Simulation summary

Task: estimate the r2SCAN+rVV10//rev-vdW-DF2 result for incoming N atom adsorbed on Mo(321) with 14.4 NH per nm² already on the surface (slab cell with a surface area of 1.11 nm²) (remark: the same calculation in rev-vdW-DF2 missed its lab check on clean surfaces; the layer rearranges into a higher form than its reference, and a lower one may exist; the search may have missed a lower arrangement of the layer).
Answer: energy of formation from NH₃(g) and H₂(g) -0.09 eV and coverage-induced change in adsorption energy from the clean surface (positive if weaker) 0.77 eV

Task: estimate the RPBE on r2SCAN geometries result for Rh migration by the vacancy mechanism in VN (P-6m2) (on V's site, paired with a vacancy of V, rich limits set by the pure elements or spontaneous vacancies, ignoring other compounds) (remark: the same calculation in r2SCAN missed its lab check; diffusion in real samples may be far faster).
Answer: Q with thermal equilibrium vacancies (V-rich limit) 6.15 eV and Q with thermal equilibrium vacancies (N-rich limit) 4.20 eV

Task: estimate the rev-vdW-DF2 result for an adlayer of vtms on Al/Cu-terminated η2-CuAl(001) (axes b < c < a) (1.23 nm² cell, vtms: vinyltrimethylsilane, SiC5H12) (remark: not checked against measurements; the surface itself rearranges; a forced packing, past saturation).
Answer: adsorption energy per adsorbate averaged over the adlayer, 4.1 per square nanometre, negative if bound -0.14 eV

Q: What does HSE give for Al on La's site in cubic La2O3 (Ia-3) (on the 24d site with 6 O neighbours at a mean 2.45 Å) (remark: the carriers may be the host's own; a charge may not be stable; a further charge may be stable)?
A: The maximum stable charge state is 2 e.